Task: estimate the HSE06 on r2SCAN geometries result for C-substituted AlAs (F-43m, 3.12% C occupancy on the As site, 6.8×10²⁰ cm⁻³) (neutral dopants in a periodic supercell, undoped r2SCAN lattice parameters, without SOC) (remark: not checked against measurements).
Answer: Fermi level below the valence band edge 0.138 eV and Fermi level below the conduction band edge 2.170 eV

Q: What does r²SCAN give for Hg-substituted InAs (F-43m, 1.56% Hg occupancy on the In site, 2.8×10²⁰ cm⁻³) (periodically arranged neutral impurities, cell dimensions from r2SCAN+rVV10 for the undoped crystal, no spin-orbit interaction) (remark: not checked against measurements)?
A: The Fermi level below the valence band edge (undoped host with as many holes in rigid bands) is 0.115 eV and the density of states at the Fermi level (undoped host with as many holes in rigid bands) is 3.7e+21 per eV per cm³.

Task: estimate the TASK on r2SCAN geometries result for AlP (F-43m) with Zn on 3.12% of the Al sites (7.6×10²⁰ cm⁻³) (periodic array of neutral dopants, at the undoped r2SCAN lattice, no spin-orbit coupling) (remark: not checked against measurements).
Answer: Fermi level below the valence band edge (undoped host with as many holes in jellium) 0.132 eV

Task: estimate the r²SCAN result for GaAlAs2 (space group P-4m2) in which Zn replaces 6.25% of the Ga atoms (6.8×10²⁰ cm⁻³) (chemically ordered alloy, periodic neutral impurities, r2SCAN lattice of the undoped host, spin-orbit coupling neglected) (remark: not checked against measurements).
Answer: Fermi level below the valence band edge 0.180 eV and Fermi level below the conduction band edge 1.624 eV

Q: What does TASK on r2SCAN geometries give for heavily doped Si (Fd-3m) with Be substituting for 0.781% of the host atoms (3.9×10²⁰ cm⁻³) (neutral dopants in a periodic supercell, undoped r2SCAN lattice parameters, without SOC) (remark: not checked against measurements)?
A: The Fermi level below the valence band edge (undoped host with as many holes in jellium) is 0.290 eV.

Task: estimate the LAK on r2SCAN geometries result for Zn-substituted AlP (F-43m, 1.56% Zn occupancy on the Al site, 3.8×10²⁰ cm⁻³) (neutral dopants in a periodic supercell, undoped r2SCAN lattice parameters, without SOC) (remark: not checked against measurements).
Answer: Fermi level below the valence band edge 0.074 eV and Fermi level below the conduction band edge 2.403 eV

Task: estimate the TASK on r2SCAN geometries result for C-substituted AlP (F-43m, 1.56% C occupancy on the P site, 3.8×10²⁰ cm⁻³) (neutral dopants in a periodic supercell, undoped r2SCAN lattice parameters, without SOC) (remark: not checked against measurements).
Answer: Fermi level below the valence band edge (undoped host with as many holes in rigid bands) 0.082 eV and density of states at the Fermi level (undoped host with as many holes in rigid bands) 6.8e+21 per eV per cm³

Q: What does r2SCAN on r2SCAN+rVV10 geometries give for γ-polytype InSe (R3m) where As occupies 3.12% of the Se sites, dopant density 5.3 × 10²⁰ cm⁻³ (no SOC, bulk layered, periodic neutral dopants at the undoped r2SCAN+rVV10 lattice constants, 3m site beside 3 In, lower half of the layer in z) (remark: not checked against measurements; another form is close in energy, and other methods may prefer it)?
A: The Fermi level below the valence band edge (undoped host with as many holes in jellium) is 0.311 eV.